Calculated properties

Mg14GaSi (P-6m2); r2SCAN; imaginary part of the interband dielectric function at 3 eV 4.6; imaginary part of the interband dielectric function at 5 eV 0.83
Ba-Ag-In-Ga compound Ba₂Ag₄In₃Ga (P4̄m2); r2SCAN; imaginary part of the interband dielectric function at 0.5 eV 58; imaginary part of the interband dielectric function at 0.75 eV 41; imaginary part of the interband dielectric function at 1 eV 32; imaginary part of the interband dielectric function at 1.25 eV 32; imaginary part of the interband dielectric function at 1.5 eV 23; imaginary part of the interband dielectric function at 2 eV 12
magnesium zirconium arsenide MgZrAs (P4/nmm); r2SCAN; imaginary part of the interband dielectric function at 3 eV 17; imaginary part of the interband dielectric function at 5 eV 11
ordered Hf₀.₅Zr₀.₅ (C2/m); r2SCAN; imaginary part of the interband dielectric function at 0.5 eV 23; imaginary part of the interband dielectric function at 0.75 eV 47; imaginary part of the interband dielectric function at 1 eV 43; imaginary part of the interband dielectric function at 1.25 eV 31; imaginary part of the interband dielectric function at 1.5 eV 32; imaginary part of the interband dielectric function at 2 eV 29
nickel palladium germanide NiPdGe₂ (P2₁/m); r2SCAN; imaginary part of the interband dielectric function at 0.5 eV 48; imaginary part of the interband dielectric function at 0.75 eV 28; imaginary part of the interband dielectric function at 1 eV 24; imaginary part of the interband dielectric function at 1.25 eV 24; imaginary part of the interband dielectric function at 1.5 eV 24; imaginary part of the interband dielectric function at 2 eV 22
magnesium arsenide Mg₄As₃ (I4̄3d); r2SCAN; imaginary part of the interband dielectric function at 3 eV 11; imaginary part of the interband dielectric function at 5 eV 13
Rh-Pt-Sn compound Rh₈Pt₂Sn (C2/m); r2SCAN; imaginary part of the interband dielectric function at 0.5 eV 258; imaginary part of the interband dielectric function at 0.75 eV 147; imaginary part of the interband dielectric function at 1 eV 94; imaginary part of the interband dielectric function at 1.25 eV 62; imaginary part of the interband dielectric function at 1.5 eV 46; imaginary part of the interband dielectric function at 2 eV 27
Nb-W-Mo compound NbWMo₃ (C2/m); r2SCAN; imaginary part of the interband dielectric function at 3 eV 21; imaginary part of the interband dielectric function at 5 eV 22
La-Au-Zn-Al compound LaAu₄Zn₂Al (R3̄m); r2SCAN; imaginary part of the interband dielectric function at 3 eV 9.0; imaginary part of the interband dielectric function at 5 eV 6.5
ε-AuSn₂; r2SCAN; imaginary part of the interband dielectric function at 3 eV 15; imaginary part of the interband dielectric function at 5 eV 3.9
NiNb3S6 (P6322); r2SCAN; imaginary part of the interband dielectric function at 0.5 eV 10; imaginary part of the interband dielectric function at 0.75 eV 13; imaginary part of the interband dielectric function at 1 eV 12; imaginary part of the interband dielectric function at 1.25 eV 9.5; imaginary part of the interband dielectric function at 1.5 eV 6.0; imaginary part of the interband dielectric function at 2 eV 3.6
Y₆P₅Se (C2/m); r2SCAN; imaginary part of the interband dielectric function at 3 eV 8.5; imaginary part of the interband dielectric function at 5 eV 8.7
Pd-In compound Pd₅In (Cmmm); r2SCAN; imaginary part of the interband dielectric function at 0.5 eV 76; imaginary part of the interband dielectric function at 0.75 eV 52; imaginary part of the interband dielectric function at 1 eV 44; imaginary part of the interband dielectric function at 1.25 eV 35; imaginary part of the interband dielectric function at 1.5 eV 26; imaginary part of the interband dielectric function at 2 eV 17
Sc-Pd-Cu compound Sc₃PdCu₈ (P3m1); r2SCAN; imaginary part of the interband dielectric function at 3 eV 11; imaginary part of the interband dielectric function at 5 eV 6.6
lanthanum nickel antimonide La₃Ni₄Sb₄ (Immm); r2SCAN; imaginary part of the interband dielectric function at 3 eV 9.8; imaginary part of the interband dielectric function at 5 eV 10
V-Ir-Al compound VIr₂Al₈ (Immm); r2SCAN; imaginary part of the interband dielectric function at 3 eV 21; imaginary part of the interband dielectric function at 5 eV 13
Mg-Ni-Ga compound MgNi₃Ga₂ (P6/mmm); r2SCAN; imaginary part of the interband dielectric function at 3 eV 8.5; imaginary part of the interband dielectric function at 5 eV 7.5
Hf-Ir-Cu compound Hf₄IrCu (Cmmm); r2SCAN; imaginary part of the interband dielectric function at 3 eV 15; imaginary part of the interband dielectric function at 5 eV 11
Hf2Pd3Zn2 (C2/m); r2SCAN; imaginary part of the interband dielectric function at 3 eV 8.2; imaginary part of the interband dielectric function at 5 eV 14
Ag-Al compound Ag₂Al₃ (P1̄); r2SCAN; imaginary part of the interband dielectric function at 0.5 eV 152; imaginary part of the interband dielectric function at 0.75 eV 78; imaginary part of the interband dielectric function at 1 eV 56; imaginary part of the interband dielectric function at 1.25 eV 37; imaginary part of the interband dielectric function at 1.5 eV 27; imaginary part of the interband dielectric function at 2 eV 18
Y-Ru-Ag compound Y₅RuAg₂ (Pbam); r2SCAN; imaginary part of the interband dielectric function at 0.5 eV 73; imaginary part of the interband dielectric function at 0.75 eV 40; imaginary part of the interband dielectric function at 1 eV 28; imaginary part of the interband dielectric function at 1.25 eV 24; imaginary part of the interband dielectric function at 1.5 eV 19; imaginary part of the interband dielectric function at 2 eV 15
La-Mg-Zn-In compound LaMgZnIn₂ (I4̄m2); r2SCAN; imaginary part of the interband dielectric function at 3 eV 14; imaginary part of the interband dielectric function at 5 eV 5.5
yttrium platinum aluminum germanide YPtAl₄Ge₂ (R3̄m); r2SCAN; imaginary part of the interband dielectric function at 0.5 eV 10; imaginary part of the interband dielectric function at 0.75 eV 18; imaginary part of the interband dielectric function at 1 eV 17; imaginary part of the interband dielectric function at 1.25 eV 12; imaginary part of the interband dielectric function at 1.5 eV 14; imaginary part of the interband dielectric function at 2 eV 24
potassium indium antimonide K₂InSb (Pbcm); r²SCAN+rVV10; imaginary part of the interband dielectric function at 3 eV 11; imaginary part of the interband dielectric function at 5 eV 4.8